PBEsol on HSE06 bands + spin-orbit coupling predicts that AlSiCN [#156] (uniaxially strained by -0.8% along [11-20]) (remark: doubtful) has a hole mobility at 300 K (across the stress, on average) of 55.29 cm²/(V s).